Calculated properties

NbZrSe2Te2 [C2/m]
functional: optB88-vdW
calculated band gap: 0.00 eV

ZnSc$_4$As$_4$S [R3m, #160], -1% uniaxial strain parallel to [11$\bar{2}$0]
functional: DFT-PBEsol
remark: doubtful
electron effective mass: 2.96 m_0

Fe$_2$Co intermetallic [Cmcm, #63]
functional: DFT (r2SCAN)
average volume per atom: 11.4 A^3/atom

Ni8As2P [C2/m], -1.6% biaxial strain in the (001) plane
functional: MACE-MPA-0 (machine-learned potential)
average volume per atom: 11.5 A^3/atom

hafnium cobalt germanide (Hf$_3$Co$_4$Ge$_4$) [Immm, #71]
functional: DFT (r2SCAN)
average volume per atom: 14.5 A^3/atom

Ir$_3$Ag$_2$Cu$_2$ intermetallic [I4mm, #107]
functional: vdW-DF3-opt2
DOS within ~0.2 eV of E$_F$: 0.731 states/eV per atom

Ni$_2$AgSn$_4$ intermetallic [R$\bar{3}$m, #166]
functional: optPBE-vdW
calculated band gap: 0.00 eV

V$_{12}$As$_3$P [Fm$\bar{3}$, #202]
functional: SG4
remark: doubtful: the average over energy may be far from the value at the Fermi level itself, and can even change the other way
DOS within ~0.4 eV of E$_F$: 0.785 states/eV per atom

tin silicide (SnSi$_4$) [I4$_1$/amd, #141], same cell size and shape as GeSi$_4$
functional: DFT-PBEsol
DOS within ~0.2 eV of E$_F$: 0.039 states/eV per atom
polycrystalline shear modulus in the Voigt-Reuss-Hill approximation: 44.86 GPa
E$_{VRH}$: 119.3 GPa
elastic stiffness constant C$_{11}$: 182.0 GPa
elastic stiffness constant C$_{12}$: 77.26 GPa
elastic stiffness constant C$_{13}$: 94.16 GPa

HgMg4S5 [I-4]
functional: DFT-PBEsol
calculated min. direct gap: 2.327 eV

platinum oxide (Pt$_3$O$_8$) [R$\bar{3}$, #148], (0001) plane strained biaxially by -1%
functional: TM
DOS within ~0.4 eV of E$_F$: 0.625 states/eV per atom
E(ε) − E(0): 2.290 meV per atom
average in-plane stress (σ$_{xx}$ + σ$_{yy}$)/2 (tensile > 0): -3.110 GPa

Hf$_2$ReCo$_3$ intermetallic [P6$_3$/mmc, #194]
functional: PET-OMat-S (machine-learned potential)
bulk modulus K: 201 GPa

WRu$_4$ intermetallic [I4/m, #87]
functional: DFT (LDA)
average volume per atom: 13.6 A^3/atom

URhIn [P-62m], +1.5% biaxial strain in the (0001) plane
functional: MACE-MPA-0 (machine-learned potential)
average volume per atom: 21.1 A^3/atom

barium lead sulfide (Ba$_2$PbS$_3$) [P$\bar{3}$m1, #164]
functional: DFT (r2SCAN)
bulk modulus K: 49 GPa

Hf3NbN4 [C2/c]
functional: PET-OMat-S (machine-learned potential)
bulk modulus K: 258 GPa